BEEF-vdW on rescaled rev-vdW-DF2 geometries predicts that silver replacing one molybdenum atom 1.2 Å beneath the silicon-terminated (10-11) face of hexagonal MoSi₂ (silver relaxes away from the ideal site) (remark: the same calculation in rev-vdW-DF2 missed its lab check on pure metals) has a substitution energy E_sub (Ag on the Mo site, elemental solid reference states) of 2.00 eV and an E_seg (vs. equivalent site 4.6 Å deep, negative when this site is preferred) of -1.66 eV.

r2SCAN+rVV10 gives polar orthorhombic ZrO₂ (space group 29) with a cation-site Sn fraction of 6.25% (biaxially strained (+2%) (001) film, one Zr₃₀Sn₂O₆₄ special quasi-random supercell, monodomain state, direction 1 the long axis and direction 3 the polar axis, with P measured from fluorite) (remark: not checked against measurements) a piezoelectric strain coefficient d33,f of a clamped thin film, normal to the film plane of -7.16 pm/V.

HSE06 gives the point defect Mo_{C} in cubic diamond (C) (charge -1, spin 1/2, about D2d symmetry, nucleus: C with 4 C at 1.52 to 1.55 Å, 3.93 Å from the atom with the most spin, mean of 4 alike) a ¹³C Fermi contact term a of 4.02 MHz, an anisotropic ¹³C HFC A_aniso (A∥ = A_iso + 2A_aniso) of 0.69 MHz, an atomic spin population (Voronoi partitioning) of 0.004 electrons, an atomic s spin population ρs (PAW sphere) of 0.001 electrons and a spin-up minus spin-down p occupation in the atom's PAW sphere of 0.002 electrons.

HSE06 predicts that the point defect Hg_{In} in bixbyite In₂O₃ (charge 0, spin 1/2, on the In site with 6 O at a mean 2.19 Å, about C2 symmetry, nucleus: In with 6 O at 2.12 to 2.23 Å, 2.23 Å from the atom with the most spin, mean of 2 alike) has an e²Qq/h of ¹¹⁵In of 119 MHz, an EFG asymmetry parameter η of 0.80, an atomic spin population (Voronoi partitioning) of -0.003 electrons, an atomic s spin population ρs (PAW sphere) of -0.002 electrons and a spin-up minus spin-down p occupation in the atom's PAW sphere of -0.002 electrons.

PBEsol on rescaled r2SCAN geometries (VASP) predicts that Mg on Al's site at the coherent twin boundary on (111) in Al3Sc (Pm-3m) (a mirror twin, relative to its site in the bulk) (remark: not checked against measurements; the reference site may not be converged) has a site energy at 0.0 Å from the fault center with 8 Al and 4 Sc neighbors of 0.021 eV and a site energy at 2.3 Å from the fault center with 8 Al and 4 Sc neighbors of 0.010 eV.

binary-encounter-Bethe (BEB) theory on G0W0 levels//ωB97X-D3(BJ) predicts that gaseous Ru(CO)3(tBu-dad) (name: tricarbonyl(1,4-di-tert-butyl-1,4-diazabutadiene)ruthenium) (remark: not checked against measurements) has a total electron-impact ionization cross section at 50 eV of 45.3 Å², a total electron-impact ionization cross section at 70 eV of 48.3 Å², a total electron-impact ionization cross section at 100 eV of 47.5 Å², a total electron-impact ionization cross section at 200 eV of 38.3 Å², a total electron-impact ionization cross section at 500 eV of 22.7 Å² and a total electron-impact ionization cross section at 1000 eV of 13.9 Å².

LC-ωPBE-D3(BJ)/SMD//B3LYP-D4 gives HF-mediated Si–N bond cleavage in the Si(OH)₃-NHSiH₃ cluster model of SiN_x in water (plus 4 explicit H2O, etchant conc. 1 M, proceeding associatively) (remark: this method missed its lab check) a free energy of the pre-reaction complex with respect to the isolated reactants at 25 °C of 23.0 kJ mol⁻¹, a ΔG‡(TS1) vs. separated reactants (Si–F formation, 25 °C) of 56.1 kJ mol⁻¹, a G_rel of the intermediate (adduct, 25 °C, separated reactants as reference) of -4.7 kJ mol⁻¹, a relative free energy of TS2 at 25 °C (Si-N cleavage, separated reactants taken as zero) of 11.6 kJ mol⁻¹ and a ΔG(separated reactants → product complex) at 25 °C of -26.0 kJ mol⁻¹.

HSE06 gives Al on Zr's site next to N on O's site in HfZrO4 (Pc) (polar orthorhombic phase, Hf and Zr in alternate (001) planes, charge -1, spin 1/2, on the O site with 1 Hf and 2 Zr at a mean 2.11 Å, about C1 symmetry) a spin population summed over all Al atoms of 0.00 electrons, a spin population summed over all Hf atoms of 0.00 electrons, a spin population summed over all N atoms of 0.87 electrons, a spin population summed over all O atoms of 0.14 electrons and a spin population summed over all Zr atoms of -0.01 electrons.

HISS predicts that substitutional Zn on an Hf site near the amorphous HfO₂/amorphous In₃GaZn₂O₈ interface (8-coordinated site (all O) in amorphous HfO₂, 0.9 Å away from interface 2) (remark: one site in one model; a metastable level in HSE06; the same calculation in HSE06 missed its lab check) has a -1/-2 CTL referenced to the VBM of amorphous In₃GaZn₂O₈ of 1.89 eV.

DD-RSH-CAM gives interstitial Co in Si2CN4 (Aea2) (remark: a lower state may be missing; less sure for a partly filled d or f shell; this method missed its lab check) a (+/2+) thermodynamic transition level above the valence band edge of 3.67 eV, a (+/2+) thermodynamic transition level below the conduction band edge of 3.79 eV, a (-/+) thermodynamic transition level above the valence band edge of 5.10 eV, a (-/+) thermodynamic transition level below the conduction band edge of 2.36 eV, a (2-/-) thermodynamic transition level above the valence band edge of 5.75 eV and a (2-/-) thermodynamic transition level below the conduction band edge of 1.71 eV.

HSE06 predicts that the Ca_{Al}–Ca_{Al} complex in wurtzite AlN (charge +1, spin 3/2, about C1 symmetry, nucleus: Al with 4 N at 1.86 to 1.90 Å, 3.92 Å from the atom with the most spin) (remark: the ground state is unsure; the isotropic part lacks core polarization) has an a_iso(²⁷Al) of -9.34 MHz and a ²⁷Al dipolar hyperfine coupling b (A∥ = a_iso + 2b) of 0.27 MHz.

r2SCAN gives an O atom (bonded to 2 Ga and 2 Zn; 2.77 Å from the defect) at an O vacancy with one H 4.0 Å away (charge -1; as H on metal; the missing O was bonded to 2 Ga and 2 Zn; the metals nearest to the vacant site are Ga at 1.3 Å, Zn at 1.8 Å, Zn at 2.1 Å, Zn at 3.2 Å and Zn at 3.4 Å) in amorphous Ga-Zn oxide (Ga:Zn = 1:1) (remark: such values missed their lab check; a learned potential made the glass; metals trap two of the electrons) a ¹⁷O quadrupolar coupling constant C_Q of -3.13 MHz and an EFG asymmetry parameter η of 0.56.

r2SCAN+rVV10 predicts that the etch step (*N)SnF3 + HF(g) → *NH + SnF4(g) (HF breaking the last Sn-N back bond; once the site has reacted with 2 HF; Sn in place of the reacting Si atom; the site also has a dative bond to *NH; the site also has a dative bond to *NH2) on β-Si₃N₄(0001) with surface group densities of 6.0 nm⁻² for NH₂ and 6.0 nm⁻² for NH (simulation cell of 1.50 nm²) (remark: this method missed its lab check on barriers) has an energy barrier from the adsorbed reactants to the transition state of 1.27 eV.

rev-vdW-DF2 gives the surface reaction CF₂C(O)O_ads → CFC(O)O_ads + F_ads on single-crystal Ir(100) (remark: this method missed its lab check) a barrier height from the adsorbed reactant to the transition state of 0.64 eV.

r2SCAN gives an O atom (bonded to 2 In and 1 Ga; 3.40 Å from the defect) at an O vacancy (charge +2; the missing O was bonded to 2 In, 1 Ga and 1 Zn; nearest metals In at 2.1 Å, Ga at 2.2 Å, In at 2.3 Å, Zn at 2.6 Å and In at 3.2 Å) in amorphous oxide with a metal composition of In:Ga:Zn = 2:3:1 (remark: not checked against measurements; a learned potential made the glass; without the cell's charged background, about 0.2 eV higher per unit of positive charge; with the core hole its sign may differ) an O 1s binding energy shift without final-state effects, relative to the O average in the defect-free film of -0.57 eV and an O 1s BE shift (initial state only, same atom, defective minus pristine) of 0.12 eV.

HSE06+D3(BJ) gives an O vacancy plus S close to the interface between amorphous SiO₂ and a MoS₂ monolayer (at a depth of 1.8 Å in amorphous SiO₂ from interface 1) (remark: one site in one model; not checked against measurements) a passivation reaction energy (negative if exothermic) exchanging atoms with orthorhombic S8 (Fermi level at mid-gap of monolayer MoS2) of -2.72 eV and a passivation reaction energy (negative if exothermic) from H2S, releasing H2 (Fermi level at mid-gap of monolayer MoS2) of -2.51 eV.